{"compound": "β-Si3N4(0001) with 6.0 OH and 6.0 NH per nm²", "system": "reaction O-H* + butanal → O-(butanal·H)*, 1.50 nm² cell, gas at 10 Pa", "method": "transition-state theory on optB88-vdW//r2SCAN+rVV10", "remark": "r2SCAN+rVV10 missed its lab check on sticking probabilities; an unconfirmed saddle; the product can fall back, so it assumes a further step that takes 1 s; the slab has a lower form; with estimated vibrations", "log10 of the net rate per site in s⁻¹ at 150 °C, for this reaction in the absence of competing ones": -5.9, "log10 of the net rate per site in s⁻¹ at 250 °C, for this reaction in the absence of competing ones": -7.6, "log10 of the net rate per site in s⁻¹ at 350 °C, for this reaction in the absence of competing ones": -8.7, "log10 of the net rate per site in s⁻¹ at 450 °C, for this reaction in the absence of competing ones": -9.5}
{"compound": "amorphous Al2O3 with 7.2 OH/nm²", "system": "reaction [C2H5O]* + Ru(tmm)(CO)3 → [C2H5O]Ru(tmm)(CO)2* + CO (Ru(tmm)(CO)3 = tricarbonyl(trimethylenemethane)ruthenium) at a full inhibitor layer of ethanol (bound by EtOH + OH* → C2H5O* + H2O; 5.4 per nm²), lateral cell area 1.11 nm², under 10 Pa of gas", "method": "transition-state theory on r2SCAN+rVV10", "remark": "not checked against measurements; one patch of a glass that a learned potential made; the slab has a lower form; with estimated vibrations", "log10 of the net rate per site in s⁻¹ at 150 °C, for this reaction in the absence of competing ones": -20.6, "log10 of the net rate per site in s⁻¹ at 250 °C, for this reaction in the absence of competing ones": -17.0, "log10 of the net rate per site in s⁻¹ at 350 °C, for this reaction in the absence of competing ones": -14.5}
{"compound": "amorphous SiO2 with 4.1 OH/nm²", "system": "reaction O-H* + benzaldehyde → O-(benzaldehyde·H)*, lateral cell area 1.45 nm², under 10 Pa of gas", "method": "transition-state theory on optB88-vdW//r2SCAN+rVV10", "remark": "r2SCAN+rVV10 missed its lab check on sticking probabilities; one patch of a glass that a learned potential made; the product can fall back, so it assumes a further step that takes 1 s; the slab has a lower form", "log10 of the net rate per site in s⁻¹ at 150 °C, for this reaction in the absence of competing ones": -7.7, "log10 of the net rate per site in s⁻¹ at 250 °C, for this reaction in the absence of competing ones": -7.1, "log10 of the net rate per site in s⁻¹ at 350 °C, for this reaction in the absence of competing ones": -8.3, "log10 of the net rate per site in s⁻¹ at 450 °C, for this reaction in the absence of competing ones": -9.3}
{"compound": "bare ruthenium(0001)", "system": "reaction Ru(EtCp)2 → C14H17Ru* + H* (by C-H scission; Ru(EtCp)2 = bis(ethylcyclopentadienyl)ruthenium) at a full inhibitor layer of aniline (bound by aniline → C6H6N* + ½ H2; 1.9 per nm²), less one molecule per cell,, lateral cell area 1.57 nm², under 10 Pa of gas", "method": "transition-state theory on rev-vdW-DF2//r2SCAN+rVV10", "remark": "not checked against measurements; assumes that the H is carried off; with estimated vibrations", "log10 of the net rate per site in s⁻¹ at 150 °C, for this reaction in the absence of competing ones": 4.2, "log10 of the net rate per site in s⁻¹ at 250 °C, for this reaction in the absence of competing ones": 4.1, "log10 of the net rate per site in s⁻¹ at 350 °C, for this reaction in the absence of competing ones": 4.1}